a-Y2Si2O7, one He atom | r2SCAN+rVV10 (remark: not checked against measurements; a learned potential made the glass) | barrier to permeation (highest point of the easiest path through the glass, relative to the free gas, median over 5 cells) 1.22 eV | barrier to permeation with zero-point energy (highest point of the easiest path through the glass, relative to the free gas, median over 5 cells) 1.30 eV | barrier to diffusion (highest point of the easiest path through the glass, relative to the lowest site, median over 5 cells) 1.18 eV | barrier to diffusion with zero-point energy (highest point of the easiest path through the glass, relative to the lowest site, median over 5 cells) 1.22 eV
a-As2Se3, one N2 molecule, at one supercell's bottleneck, with a closest N–Se contact of 2.76 Å and its centre 2.36 Å from the nearest atom of the empty host | r2SCAN on r2SCAN+rVV10 geometries (remark: not checked against measurements; a learned potential made the glass; one of the path's saddles is unconfirmed, so the barrier may be too low; a lower path may be missing) | barrier to permeation (highest point of the easiest path through the glass, relative to the free gas) 1.30 eV | barrier to diffusion (highest point of the easiest path through the glass, relative to the lowest site) 1.14 eV
a-SiO2 (1 OH per 6 Si, Si36O75H6 supercell), one Cl2 molecule, at one cell's bottleneck, in a ring of 10 Si and 10 O atoms, centred 1.65 Å from the nearest atom of the undisturbed glass, closest contact Cl to H 2.58 Å | r2SCAN+rVV10 (remark: not checked against measurements; the glass is a bond-switching model) | barrier to permeation (highest point of the easiest path through the glass, relative to the free gas) 1.19 eV | barrier to diffusion (highest point of the easiest path through the glass, relative to the lowest site) 1.79 eV | zero-point correction to the barrier to permeation 0.04 eV
a-MgSiO3, one Ar atom, at one cell's bottleneck, in a ring of 3 Mg, 3 Si and 6 O atoms, centred 2.03 Å from the nearest atom of the undisturbed glass, closest contact Ar to O 2.60 Å | PBE0-D3(BJ) on r2SCAN+rVV10 geometries (remark: not checked against measurements; a learned potential made the glass; bonds of the glass change; one of the path's saddles is unconfirmed, so the barrier may be too low; a lower path may be missing) | barrier to permeation (highest point of the easiest path through the glass, relative to the free gas) 3.88 eV | barrier to diffusion (highest point of the easiest path through the glass, relative to the lowest site) 3.57 eV
amorphous TiO2, one triplet O2 molecule, at one cell's bottleneck, in a ring of 4 Ti and 4 O atoms, centred 1.95 Å from the nearest atom of the undisturbed glass, closest contact O to Ti 2.26 Å | PBE0-D3(BJ) on r2SCAN+rVV10 geometries (remark: not checked against measurements; a learned potential made the glass; bonds of the glass change; the search can miss sites where the gas takes an electron or reacts; the gas is partly an ion, which semilocal DFT favours; a lower path may be missing) | barrier to permeation (highest point of the easiest path through the glass, relative to the free gas) 3.91 eV | barrier to diffusion (highest point of the easiest path through the glass, relative to the lowest site) 2.89 eV
amorphous TiSi2O6, one He atom | rev-vdW-DF2 on r2SCAN+rVV10 geometries (remark: not checked against measurements; a learned potential made the glass) | barrier to permeation (highest point of the easiest path through the glass, relative to the free gas, median over 5 cells) 0.32 eV
amorphous LaAlO3, one N2 molecule, at one cell's bottleneck, in a ring of 2 Al, 2 La and 4 O atoms, centred 1.66 Å from the nearest atom of the undisturbed glass, closest contact N to O 2.46 Å | r2SCAN+rVV10 (remark: not checked against measurements; a learned potential made the glass; bonds of the glass change; a lower path may be missing) | barrier to permeation (highest point of the easiest path through the glass, relative to the free gas) 3.27 eV | barrier to diffusion (highest point of the easiest path through the glass, relative to the lowest site) 2.24 eV | zero-point correction to the barrier to permeation 0.06 eV
a-GeSe2, one triplet O2 molecule, at one cell's bottleneck, in a ring of 10 Ge and 10 Se atoms, centred 2.5 Å from the nearest atom of the undisturbed glass, closest contact O to Se 2.89 Å | PBE0-D3(BJ) on r2SCAN+rVV10 geometries (remark: not checked against measurements; a learned potential made the glass; the search can miss sites where the gas takes an electron or reacts; the top is approximate, as no saddle converged) | barrier to permeation (highest point of the easiest path through the glass, relative to the free gas) 0.34 eV | barrier to diffusion (highest point of the easiest path through the glass, relative to the lowest site) 0.51 eV